First-principles data

C₁₄H₁₆Cl₂N₂O₆ [P1̄, #2], at 1 gigapascals; evGW@r²SCAN; computed band gap Eg: 4.6 eV